Calculated properties

Formula, Space group, System, Functional, Remark, Result
NbCrP, P-62m, -, r2SCAN, doubtful: it includes the strain energy of another functional's geometry, heat of formation -0.7 eV atom⁻¹
chalcopyrite CuBS2, -, "rhenium incorporated on the copper sublattice, 1 out of 8", N12, "doubtful: the moment doesn't fit the electron count, so bands are partly filled on this k-mesh", total spin moment per cell 0.665 μB; maximum spin magnetic moment on a single atom 0.362 μB